Simulation summary

DD-PBE0 on HSE06 geometries predicts that aluminum-site platinum (Pt<sub>Al</sub>) in AlN (charge +2, spin 1/2, about Cs symmetry, nucleus: Al with 4 N at 1.86 to 1.95 Å, 3.23 Å from the atom with the most spin, mean of 2 alike) (remark: the isotropic part lacks core polarization) has a ²⁷Al isotropic hyperfine coupling constant of 13.4 MHz and a ²⁷Al anisotropic hyperfine constant b (A∥ = a + 2b) of 1.57 MHz.
DD-PBE0 on HSE06 geometries gives Mg on Al's site next to Mg on Al's site in alpha-Al2O3 [R-3c] (charge 0, spin 1, about Ci symmetry, nucleus: Al with 6 O at 1.83 to 1.98 Å, 1.96 Å from the atom with the most spin, mean of 2 alike) (remark: the isotropic part lacks core polarization) a ²⁷Al isotropic hyperfine coupling constant of -6.71 MHz and a ²⁷Al anisotropic hyperfine constant b (A∥ = a + 2b) of 0.57 MHz.